Calculated properties

r2SCAN+rVV10 predicts that orthorhombic CuScSn2Se5 [#36] has a number of electrons in occupied 3d states per Cu atom of 9.6, an occupied Cu 3d band center relative to the Fermi level of -2.52 eV, a number of electrons in occupied 3d states per Sc atom of 1.7, a number of electrons in occupied 5s states per Sn atom of 1.7, an occupied Sn 5s band center relative to the Fermi level of -5.79 eV and a number of electrons in occupied 5p states per Sn atom of 1.8.
r2SCAN gives trigonal Ba3Pd4Zn2In2 [#164] a number of electrons in occupied 5p states per Ba atom of 6.0, an occupied Ba 5p band center relative to the Fermi level of -13.84 eV, a number of electrons in occupied 4d states per Pd atom of 9.6, an occupied Pd 4d band center relative to the Fermi level of -2.90 eV, a number of electrons in occupied 3d states per Zn atom of 10 and an occupied Zn 3d band center relative to the Fermi level of -7.40 eV.
r2SCAN predicts that orthorhombic CePtIn4 [#63] has a number of electrons in occupied 5d states per Ce atom of 2.1, an occupied Ce 5d band center relative to the Fermi level of -2.39 eV, a number of electrons in occupied 4f states per Ce atom of 1.2, an occupied Ce 4f band center relative to the Fermi level of -0.51 eV, a number of electrons in occupied 5d states per Pt atom of 9.0 and an occupied Pt 5d band center relative to the Fermi level of -3.66 eV.
r2SCAN predicts that orthorhombic NbV4W3 [#47] has a number of electrons in occupied 4d states per Nb atom of 4.4, an occupied Nb 4d band center relative to the Fermi level of -1.89 eV, a number of electrons in occupied 3d states per V atom of 3.9, an occupied V 3d band center relative to the Fermi level of -1.51 eV, a number of electrons in occupied 5d states per W atom of 5.1 and an occupied W 5d band center relative to the Fermi level of -2.15 eV.